PET-OMat-S (machine-learned potential) predicts that As2 Be1 P2 Pb2 Zn1 (space group P1) has an E_f of -0.02 eV/atom.

optPBE-vdW gives Ag1 Ge2 Sr1 Zn1 (space group I-4m2) an E_f of -0.38 eV/atom.

HSE06 gives As1 O6 Ra2 Y1 (space group Fm-3m) (remark: doubtful: it includes the strain energy of another functional's geometry) an E_f of -2.61 eV/atom.

HSE06 predicts that Au1 Cs1 O2 (space group C2/m) (remark: doubtful: two programs disagree under PBEsol) has an E_f of -0.62 eV/atom.

MS-B86bl gives Hf2 Mo2 S1 Se5 Te2 (space group Pm) (remark: doubtful: it includes the strain energy of another functional's geometry) an E_f of -0.70 eV/atom.

BLYP gives C2 Ge3 Pb3 (space group Cm) (remark: doubtful: it relaxed to a cell whose proportions differ from the given one's by over 8%) an E_f of 0.69 eV/atom.

MS2 gives ScRhZn2 (space group I4/mmm) an E_f of -0.58 eV/atom.

LDA gives H1 Mg1 Na2 Sb1 (space group P4/mmm) an E_f of -0.41 eV/atom.

PBEsol gives C4 Cu1 Ga1 N2 P2 (space group Cmm2) an E_f of 0.75 eV/atom.

LDA predicts that Al2 Se1 Te1 (space group P-6m2) has an E_f of -0.51 eV/atom.

AM05 gives Ba10 Ca1 La1 (space group I4/mmm) an E_f of 0.04 eV/atom.

optB88-vdW predicts that V3Si2Ge4 (space group C2) (remark: doubtful: it includes the strain energy of another functional's geometry) has an E_f of -0.15 eV/atom.